{"compound": "beta-silicon nitride", "system": "defect pair of a Hf-for-Si substitution and a Mg-for-Si substitution", "method": "r2SCAN", "lowest energy found relative to the nearest pair (charge -2, 3.89 Å apart) [eV]": -0.51}
{"compound": "Cd₂TeSe(112̄0) surface", "space_group": "R3m", "system": "outermost layer Cd₂TeSe, subsurface Cd₂TeSe, from the bulk band edges", "method": "r2SCAN+rVV10", "electron affinity [eV]": 4.84}
{"compound": "m-zirconia", "system": "defect pair of a Cl-for-O substitution and a F-for-O substitution", "method": "r2SCAN", "remark": "the host may rearrange around Cl_O(+3)", "binding energy (positive if they attract) (Cl_O(+3) + F_O(+1) → Cl_O–F_O(+4)) [eV]": -0.44}
{"compound": "Zr₃Lu₄O₁₂", "space_group": "P1", "system": "Cl-for-O substitution, lattice site 1a (0.47 0.63 0.18), growth environment most favourable for its incorporation", "method": "r2SCAN with HSE06 band edges", "formation energy with Fermi level at valence band top (charge +1) [eV]": -1.98, "formation energy with Fermi level at valence band top (charge -1) [eV]": 7.71}
{"compound": "Be₂MgTe₃", "space_group": "Cc", "system": "Ni-for-Mg substitution, at the allowed chemical potentials that minimize its formation energy", "method": "r2SCAN+rVV10 with HSE06 band edges", "formation energy with Fermi level at valence band top (charge +2) [eV]": 0.85, "formation energy with Fermi level at valence band top (charge 0) [eV]": 0.60, "formation energy with Fermi level at valence band top (charge -1) [eV]": 2.07, "formation energy with Fermi level at valence band top (charge -2) [eV]": 4.95}
{"compound": "Ag₄K₂S₃", "space_group": "C2/m", "system": "Ag self-interstitial, at the allowed chemical potentials that minimize its formation energy", "method": "r2SCAN with HSE06 band edges", "formation energy with Fermi level at valence band top (charge +1) [eV]": 0.32, "formation energy with Fermi level at valence band top (charge 0) [eV]": 1.18}
{"compound": "M'-lutetium tantalate", "system": "vacancy on the Lu sublattice", "method": "r2SCAN with HSE06 band edges", "remark": "further charges may be stable", "transition level above valence band (+3/+2) [eV]": 0.82, "transition level below conduction band (+3/+2) [eV]": 4.93, "transition level above valence band (+2/0) [eV]": 1.18, "transition level below conduction band (+2/0) [eV]": 4.57, "transition level above valence band (0/-2) [eV]": 1.37, "transition level below conduction band (0/-2) [eV]": 4.38}
{"compound": "CrB-type vanadium monoboride", "system": "bismuth dissolved at low concentration", "method": "r2SCAN", "remark": "it replaces V; with a chemical potential of -1.21 eV for the replaced atom", "heat of solution from its element [eV]": 7.78}
{"compound": "yttrium carbodiimide (Y₂(CN₂)₃)", "space_group": "R3̄c", "system": "vacancy on the N sublattice", "method": "HSE06", "transition level above valence band (+1/0) [eV]": 3.97, "transition level below conduction band (+1/0) [eV]": 1.25, "transition level above valence band (0/-1) [eV]": 4.47, "transition level below conduction band (0/-1) [eV]": 0.75, "transition level above valence band (-1/-2) [eV]": 4.99, "transition level below conduction band (-1/-2) [eV]": 0.23}
{"compound": "Ga₂Ba₄O₇", "space_group": "P2₁/c", "system": "vacancy on the Ga sublattice, Wyckoff site 4e at 0.07, 0.07, 0.2, growth conditions giving the lowest defect formation energy", "method": "r2SCAN with HSE06 band edges", "formation energy with Fermi level at valence band top (charge -3) [eV]": 8.73}
{"compound": "TiHf₃O₈", "space_group": "I4̄2m", "system": "Hf on the Ti site", "method": "HSE06", "transition level above valence band (+2/0) [eV]": 0.82, "transition level below conduction band (+2/0) [eV]": 4.34}
{"compound": "Na₃GeTe₃(100) surface", "space_group": "P2₁/c", "system": "outermost layer Na, subsurface Te, from the bulk band edges", "method": "HSE06", "ionization potential [eV]": 4.69}
{"compound": "Sr3Al2Si2", "space_group": "Immm", "system": "(013) surface, ending in Sr over Al", "method": "r2SCAN", "tensile surface stress averaged over directions [N/m]": 0.3}
{"compound": "BaSbF₅(100) surface", "space_group": "Pbcm", "system": "outermost layer 2 F, subsurface Sb, from the bulk band edges", "method": "HSE06", "electron affinity [eV]": 1.78}
{"compound": "Sr₂IrO₈H₈(100) surface", "space_group": "P2₁/c", "system": "outermost layer H (out of OH), subsurface O, H, O (out of OH) and Sr", "method": "r2SCAN", "tensile surface stress averaged over directions [N/m]": 0.1}
{"compound": "Zn₂GeSiP₄", "space_group": "I4̄", "system": "O-for-P substitution, at the allowed chemical potentials that minimize its formation energy", "method": "r2SCAN with HSE06 band edges", "formation energy with Fermi level at valence band top (charge +1) [eV]": 1.59, "formation energy with Fermi level at valence band top (charge 0) [eV]": 2.47, "formation energy with Fermi level at valence band top (charge -1) [eV]": 3.46}
{"compound": "Na₂RbBO₃", "space_group": "Pmmn", "system": "vacancy on the O sublattice, 4f position, fractional coordinates 0.54, 0.25, 0.66", "method": "r2SCAN with HSE06 band edges", "remark": "further charges may be stable", "emission width at 300 K (hole capture at charge 0) [eV]": 0.80}
{"compound": "RuMg₂LiH₇(0001) surface", "space_group": "P6₃/mmc", "system": "outermost layer LiH, subsurface 3 H, from the bulk band edges", "method": "r2SCAN", "ionization potential [eV]": 4.89}
{"compound": "Ca5Ga2Sb6", "space_group": "Pbam", "system": "Te on Sb's site, site 4h at 0.16 0.09 0.5", "method": "r2SCAN+rVV10 with HSE06 band edges", "transition level above valence band (+1/0) [eV]": 0.36, "transition level below conduction band (+1/0) [eV]": 0.01}
{"compound": "NaCuTiS3", "space_group": "Pnma", "system": "F on S's site, site 4c at 0.09 0.25 0.57, in the growth that favours it most", "method": "r2SCAN with HSE06 band edges", "formation energy with Fermi level in mid gap [eV]": 0.62}
{"compound": "Sr₂Ge₂Se₅", "space_group": "P2₁/c", "system": "Sb-for-Se substitution, 4e Wyckoff site, (x, y, z) = (0.1, 0.09, 0.94)", "method": "r2SCAN+rVV10 with HSE06 band edges", "zero phonon line (hole capture at charge -1) [eV]": 1.20, "relaxation energy (hole capture at charge -1) [eV]": 0.29, "mean phonon energy (hole capture at charge -1) [meV]": 20, "lower bound on the Huang Rhys factor (hole capture at charge -1)": 14.6, "classical barrier to nonradiative capture (hole capture at charge -1) [eV]": 0.72, "emission peak if radiative (hole capture at charge -1) [eV]": 0.91}
{"compound": "ZrBaN₂", "space_group": "P4/nmm", "system": "H in an interstitial position", "method": "r2SCAN with HSE06 band edges", "transition level above valence band (+1/-1) [eV]": 1.93, "transition level below conduction band (+1/-1) [eV]": 0.14}
{"compound": "Zr₀.₀₂₄Ge₀.₉₇₆O₂", "space_group": "P4₂/mnm", "system": "randomly substituted solid solution", "method": "r2SCAN", "mean nearest neighbour distances (Ge–O) [Å]": 1.89, "mean nearest neighbour distances (Zr–O) [Å]": 2.04}
{"compound": "Ti₂Hf₂C₃(100) surface", "space_group": "C2/m", "system": "outermost layer Hf, subsurface Ti and, on the other side, outermost layer C, subsurface Hf", "method": "r2SCAN", "mean surface energy [J/m²]": 3.31, "mean tensile surface stress averaged over directions [N/m]": -1.2}